amorphous In-Zn-O with In:Zn = 5:1, O atom (bonded to 3 In and 1 Zn; 2.60 Å from the defect) at an O vacancy holding two H (charge 0; as two H on metals; the missing O was bonded to 3 In; nearest metals In at 2.0 Å, In at 2.3 Å, In at 2.5 Å, Zn at 2.9 Å and In at 3.4 Å) by LAK on r2SCAN geometries (remark: such values missed their lab check; a learned potential made the glass) -> electric quadrupole coupling constant C_Q of the O-17 nucleus 0.94 MHz